Computed values

Compound, Symmetry, Functional, ΔE_f [eV atom⁻¹]
GdTeCl, P4/nmm, rMS-RPBEl, -1.71